DFT results

Calculations on S₄SnW in Cm, #8 with vdW-DF-cx yield a density of states within about 0.2 eV of the Fermi energy of 0.363 states/eV per atom.
Calculations on LaZn2GaAl in Imm2 (-0.5% biaxial strain in the (001) plane) with v2-sregTM yield a density of states within about 0.2 eV of the Fermi energy of 0.285 states/eV per atom.
With r²SCAN, we obtain for PtRh₆ in C2/m, #12 a mean atomic volume of 13.9 Å³ per atom.
With PBEsol, we obtain for CoNi₂RhRu₂ in Cm, #8 an a of 5.215 angstrom, a lattice parameter b of 8.288 angstrom, a c of 6.784 angstrom, a ρ of 11.11 g/cm3, a mean nearest-neighbor separation of 2.512 angstrom and an interaxial angle β in the conventional cell of 101.0 degrees.
Calculations on C₁₁H₂₀N₂Te₃ in P1, #1 with optPBE-vdW (remark: doubtful) yield a harmonic mean of the directional hole effective masses of 2.937 m₀.
With PET-OMAD-S (machine-learned potential), we obtain for Mo₂Ru₅ in R3̄m, #166 a formation energy of 0.14 eV atom⁻¹.
Calculations on Cl₂I₂MgTl₂ in I4/mmm, #139 (P = 1.5 GPa) with DD-r²SCANH yield a calculated minimum direct band gap of 4.513 eV.
Calculations on AlInIr₂Mg₂Ti₂ in P4̄m2, #115 ((001) in-plane biaxial strain of -0.5%) with MVS yield a lowest photon energy hν with α ≥ 10 μm⁻¹ of 1.611 eV, a reflectivity R(λ = 589 nm) of 57.10 %, a refractive index at 589 nm of 5.801, a k at 589 nm of 2.799, a refractive index at 193 nm of 1.524 and a k at 193 nm of 2.352.